crystal & space group & method & splitting between the lowest and next conduction bands at the conduction band minimum [eV] & minimum energy spacing between the highest and second-highest valence bands near the band edge [eV] & m_h* along the lightest direction [m0] & largest principal effective mass of holes [m0] & energy separation between the VBM and the opposite-spin valence band edge [eV] & VB1–VB2 splitting at the VBM [eV] \\
\hline
Li2SiS3 & Cmc21 & DFT (r2SCAN) & 0.50 & 0.00 & 0.87 & 3.01 & 0.00 & 0.02 \\